We ran r²SCAN with half a core hole on an O atom (neighbours Ga at 1.89 Å (which has 4 O), In at 2.12 Å (6 O), Zn at 2.17 Å (4 O), In at 2.19 Å (5 O); 2.78 Å from the defect) at an O vacancy (charge 0; the missing O was bonded to 1 In, 1 Ga and 2 Zn; nearest metals In at 1.7 Å, Zn at 1.9 Å, Zn at 2.1 Å, Ga at 2.6 Å and In at 3.3 Å) in amorphous InGaZnO4 (remark: such values missed their lab check; a learned potential made the glass) and found that its change in oxygen K-edge X-ray absorption onset energy from that of the same atom without the defect is -0.21 eV and its ΔE_centroid (O K-edge XAS, relative to the same atom without the defect) is -0.13 eV.
We ran transition-state theory on optB88-vdW//r²SCAN+rVV10 on (dimethylamino)trimethylsilane adsorbed on amorphous SiO2 dried to 1.4 free OH per nm², with strained Si atoms exposed (1.45 nm² supercell) (remark: not checked against measurements; one patch of a glass that a learned potential made; the slab has a lower form) and found that its activation energy for molecular desorption from the Arrhenius equation at 250 °C is 1.79 eV, its log10 k_des (k_des in s⁻¹) for desorption of the intact molecule at 150 °C is -1.4, its log10 k_des (k_des in s⁻¹) for desorption of the intact molecule at 250 °C is 2.7, its log10 k_des (k_des in s⁻¹) for desorption of the intact molecule at 350 °C is 5.4 and its log10 k_des (k_des in s⁻¹) for desorption of the intact molecule at 450 °C is 7.4.